gallium interstitial close to the amorphous HfO2/amorphous In3GaZn2O8 interface, 7.0 Å into the amorphous In3GaZn2O8 from interface 2, bonded to 4 O at charge +3; HISS (remark: one site in one model; shallow levels aren't counted); stable charge state q for any E_F in the a-In3GaZn2O8 gap: 3 e
Al-site Ga near the a-Al2O3/a-In3GaZn2O8 interface, at a depth of 0.3 Å in amorphous In3GaZn2O8 from interface 1, 5-fold coordinated by O; TASK (remark: one site in one model; shallow levels aren't counted); stable charge state q for any E_F in the a-In3GaZn2O8 gap: 0.00 e